Computed values

compound & case & theory & remark & result \\
\hline
interface model of monoclinic HfO$_2$(001) on a-SiO$_2$ & added Hf atom (bonded to 5 O at 1.91 to 2.16 Å; 1.4 Å into the amorphous SiO2 from the interface) at interstitial Hf (charge +4; 1.4 Å into the amorphous SiO2 from the interface) in a stack & r2SCAN ΔSCF on HSE06 geometries & atoms' shifts narrowly missed their lab check; one small model of the interface; includes a wider rearrangement of the stack; atoms move off their sites; the frozen core made Hf's shifts 21% too large in test molecules; includes this model's interface dipole & ΔBE of Hf 4f (reference: mean line inside monoclinic HfO$_2$, defect absent) 1.83 eV \\
monoclinic HfO$_2$ & N$_{i}$ defect, charge +1, atom: Hf with 7 O at 2.05 to 2.30 Å and 1 N at 2.45 Å, 2.4 Å from the defect & PBEsol ΔSCF on r2SCAN geometries & such values missed their lab check, which had only other elements; the frozen core may make Hf's shifts 10 to 20% too large & ΔBE(Hf 4f) vs. defect-free bulk 0.11 eV \\
monoclinic HfO$_2$(010) sandwiched between TiN(001) electrodes with an excess of 7.5 O atoms/nm² & Hf atom (bonded to 7 O at 2.01 to 2.81 Å; 3.1 Å into the monoclinic HfO2(010) from the electrode's outer plane) in a stack & r2SCAN ΔSCF & atoms' shifts narrowly missed their lab check; one small model of the interface; the shift's zero is unsure by a few tenths of an eV; the frozen core made Hf's shifts 21% too large in test molecules & Hf 4f peak shift towards higher binding energy from the average position in monoclinic HfO$_2$(010) at 3 to 5.5 Å from the metal surface -0.07 eV \\
amorphous HfO$_2$ on an amorphous Al$_2$O$_3$ substrate & Hf atom (bonded to 6 O at 1.98 to 2.65 Å and 1 Al at 2.90 Å; 1.8 Å from the defect's centre; 0.3 Å into the amorphous HfO2 from the interface) at an O vacancy (charge 0; 0.5 Å into the amorphous Al2O3 from the interface) in a stack & PBEsol ΔSCF on HSE06 geometries & atoms' shifts narrowly missed their lab check; one small model of the interface; the frozen core made Hf's shifts 21% too large in test molecules & Hf 4f binding energy shift relative to the average inside the defect-free amorphous HfO$_2$ 0.10 eV; initial-state component of the Hf 4f binding-energy shift, referenced to the average peak position inside the pristine a-HfO$_2$ 0.29 eV; ΔBE(Hf 4f), final-state component, w.r.t. avg. BE inside defect-free a-HfO$_2$ -0.19 eV \\